Calculated properties

tetradymite-type Te2Bi2Se (R-3m)
functional: MACE-MPA-0+D3(BJ) (machine-learned potential)
E_form: -0.34 eV per atom
experimental value: formation enthalpy = -112 kJ/mol